Computed values

Calculations on Ge5Si9 (space group R3m, No. 160) with HSE06 hybrid DFT yield a calculated lowest direct band-gap energy E_dir of 1.547 eV.